First-principles data

Ni4GeSi3 (Pm, No. 6), on the lattice of Pt4GeSi3 by LDA => electronic DOS in a window of about ±0.2 eV centered on the Fermi energy 0.362 states/eV per atom
NbW2ReS8 (Pmm2, No. 25), +1.6% uniaxial strain along [001], other dimensions held by GGA-PBEsol => hole eff. mass (directional harmonic avg.) 0.692 m_0